Calculations on InAl5N6 (P3m1) (-3% biaxial strain in the (0001) plane, other dimensions held) with PET-MAD-S 1.6 (machine-learned potential) yield a strain-induced change in total energy of 29.75 meV atom⁻¹ and a mean in-plane stress σ∥ (positive = tensile) of -15.22 GPa.

With PBEsol, we obtain for Au6InGe (Pmmm) a volume of 18.0 Å^3/atom.